DFT results

Formula & Symmetry & Case & Method & Result \\
\hline
CoHfLa$_2$O$_6$ & P4/mmm, tetragonal & - & GGA-PBEsol & mass density 8.197 g/cc; average nearest-neighbor distance 2.080 angstrom; unit-cell parameter a 3.975 angstrom; lattice constant c 7.837 angstrom; mean distance d$_{avg}$ of the 6 nearest atoms from the Hf site 2.003 angstrom \\
ordered Ge$_{0.25}$Si$_{0.75}$ & P3m1, trigonal & (0001) biaxial strain, ε$_∥$ = +2.4%, ε$_⊥$ = 0 & GFN1-xTB (tight binding) & lowest zone-center optical phonon frequency (negative if imaginary) 80.34 1/cm \\